With HSE06, we obtain for CsAg2MnCl6 (space group P-1) a calculated band gap Eg of 0.1 eV.
Calculations on K3As2Br9 (space group P-3m1) with HSE06 yield a calculated band gap Eg of 2.4 eV.
Calculations on Ag2InBSe4 (space group I-4) with HSE06 yield a calculated band gap Eg of 1.5 eV.
Calculations on La12ScIn3 (space group P4/mmm) with r2SCAN yield a calculated band gap Eg of 0.0 eV.
Calculations on AuGeTe (space group Pca21) with HSE06 yield a calculated band gap Eg of 0.0 eV.
Calculations on Y2Pt4InAl (space group P-3m1) with r2SCAN yield a calculated band gap Eg of 0.0 eV.
Calculations on Sr3PbBr8 (space group C222) with HSE06 yield a calculated band gap Eg of 4.9 eV.
Calculations on La2Ni4GaAl (space group P-3m1) with r2SCAN yield a calculated band gap Eg of 0.0 eV.
With HSE06, we obtain for AgC2N2H4S (space group P-1) a calculated band gap Eg of 4.3 eV.
With HSE06, we obtain for MnCrGeO6 (space group P42nm) a calculated band gap Eg of 2.2 eV.
With HSE06, we obtain for NiPt5 (space group C2/m) a calculated band gap Eg of 0.0 eV.
With HSE06, we obtain for MgAlB14 (space group Imma) a calculated band gap Eg of 0.0 eV.